When Co5 Cu1(11$\bar{2}$0) (P$\bar{6}$m2, No. 187) (thickness t = 6.2 Å) is calculated with HSE06 hybrid DFT (remark: doubtful: the run may have ended in a false, metastable or unconverged electronic or spin state), the net magnetic moment μ is 1.62 Bohr magnetons per atom. When a sheet of MgCd2Cl6 is calculated with HSE06 hybrid DFT, the unit cell dimension a is 3.796 Å, the lattice parameter b is 19.83 Å and the thickness excluding van der Waals radii is 2.886 Å. We ran r2SCAN meta-GGA on SrPb2B3P3O15 (C2) and found that its volume per atom is 11.8 A^3/atom. When the (0 0 1) surface of neptunium dodecaboride (NpB$_{12}$) (Fm$\bar{3}$m, No. 225) (thickness t = 7.4 Å) is calculated with r2SCAN meta-GGA, the net magnetic moment μ is 0.23 Bohr magnetons per atom. We ran HSE06 hybrid DFT on Ce$_\text{Zr}$ in monoclinic zirconia (P2$_{1}$/c, No. 14) (1-in-8 replacement) and found that its unit cell dimension a is 5.208 Å, its lattice parameter b is 5.224 Å, its cell parameter along the c axis is 5.378 Å, its mean dopant-site bond length (CN = 7) is 2.260 Å and its volume change per atom is 2.769 %. We ran HSE06 hybrid DFT on Mg5 S3 Se1 Te1 (Imm2, No. 44) and found that its direction-averaged hole mass m$_{h}$ (harmonic mean) is 0.390 m_0 and its mixing energy relative to Mg$_{5}$S$_{3}$Se$_{2}$ and Mg$_{5}$S$_{3}$Te$_{2}$ in the Immm structure is 12.23 meV/atom. When In$_\text{Sc}$ in Ba1 S3 Sc2 (P$\bar{3}$m1, No. 164) (1-in-8 replacement) is calculated with DFT-LDA, the DOS within ~0.4 eV of E$_{F}$ is 0.442 states/eV per atom. When α-chromium(3 1 1) (thickness t = 6.4 Å) is calculated with r2SCAN meta-GGA, the DOS within ~0.2 eV of E$_{F}$ is 1.011 states/eV per atom. We ran HSE06 hybrid DFT on Cs1 I5 Rb4 (Immm, No. 71) and found that its unit cell dimension a is 9.220 Å, its lattice parameter b is 26.61 Å and its cell parameter along the c axis is 5.311 Å. We ran SevenNet-l3i5 (machine-learned potential) on a neutral Mg vacancy in BaMgSi (Pnma) (24-atom cell, from the pure elements) and found that its E$_{form}$ is 1.17 eV. We ran r2SCAN+D3(BJ) on the (100) surface of In2AlAs3 (C2) (12.6 Å film) and found that its electron affinity χ is 3.97 eV. When Mn1 Mo1 P2(11$\bar{2}$0) (P6$_{3}$/mmc, No. 194) (thickness t = 8.0 Å) is calculated with DFT (PBEsol) (remark: doubtful), the specific surface energy is 2.39 J/m2.